DFT results

r2SCAN+rVV10 gives the added Zr atom (originally bonded to 6 F) carrying 1 CH3 (the surface has 1 F fewer) on β-ZrF<sub>4</sub>(100) with one additional formula unit of ZrF<sub>4</sub> (periodic surface cell, 1.54 nm² in area) a net Bader charge on the Zr atom of 2.68 e, a total ligand charge from Bader analysis of -0.43 e, an outward displacement Δz of the zirconium atom of -0.01 Å, a shortest bond length between the Zr atom and the surface of 2.06 Å and a number of bonds still linking the Zr atom to the surface of 4.

r2SCAN+rVV10 predicts that a top Zr atom (originally bonded to already come out onto the surface, 6.4 Å from its site, and has 6 F) carrying 1 CH3 (the surface has 1 F fewer) on fluorinated monoclinic ZrO2(-111), with 18.0 F per nm² (in a rebuilt form of the surface, 1.33 nm² cell) (remark: includes a rearrangement of the surface; the surface has many rebuilt forms, and lower ones may exist; the surface is metastable, as it has a lower form) has a net Bader charge on the Zr atom of 2.64 e, a total ligand charge from Bader analysis of -0.38 e, an outward displacement Δz of the zirconium atom of -2.68 Å, a shortest bond length between the Zr atom and the surface of 2.04 Å and a number of bonds still linking the Zr atom to the surface of 7.